{"formula": "Rh2SnTe", "sg": "Pmn2_1, orthorhombic", "xc": "r²SCAN+rVV10", "mass per unit volume [g cm⁻³]": 10.10, "ΔE vs. competing phases [meV/atom]": 26, "cohesive energy [eV/atom]": 4.86, "electronic DOS g(E_F) [per eV per atom]": 0.41}
{"formula": "DyIn3O6", "sg": "Pcca, orthorhombic", "xc": "r2SCAN", "mass per unit volume [g cm⁻³]": 7.38, "ΔE vs. competing phases [meV/atom]": 25}